Computed values

Mg3NiS4 [Pm-3m]
functional: r²SCANh
largest atomic moment: 1.51 μB
magnetisation: 0.00 T
lead of parallel spins over the best other order: -213 meV per magnetic atom